Simulation summary

L12 NbRh3 was studied in BLYP, where its average DOS within approximately ±0.2 eV of the Fermi level equals 0.582 states/eV per atom and its mean magnitude of the group velocity on the Fermi surface equals 5.279 10⁵ m/s.